Computed values

Calculations on ScCp adsorbed on Al/Sc-terminated Al3Sc(111) precovered with 13.8 Al per nm² (supercell area of 1.16 nm²) with rev-vdW-DF2 yield a shortest Sc–Al bond length between adsorbate and surface of 2.79 Å, a max. Sc-C bond length (adsorbate) of 2.46 Å and a d_C–C of the adsorbed species of 1.42 Å.